## ordered In0.75Ga0.25As0.75Sb0.25 (space group Amm2, #38)
r²SCAN results
bulk modulus: 55 GPa

## Co5Ir2 (space group C2/m, #12)
PET-OMat-S (machine-learned potential) results
shear modulus (Hill average): 117.0 GPa
Young's modulus (Hill average): 240.9 GPa
Poisson's ratio (Hill average): 0.029
longitudinal speed of sound in a polycrystal: 4.205 km/s
transverse speed of sound in a polycrystal: 2.928 km/s
elastic Debye temperature: 416.1 K

## ScPt5Sn2 (space group I4/mmm, #139)
GGA-PBEsol results
density of states within about 0.2 eV of the Fermi level: 0.461 states/eV per atom

## Ce2AsCl2I (space group P4mm, #99), +3% [001] uniaxial strain
LAK results
net magnetic moment: 0.33 μB/atom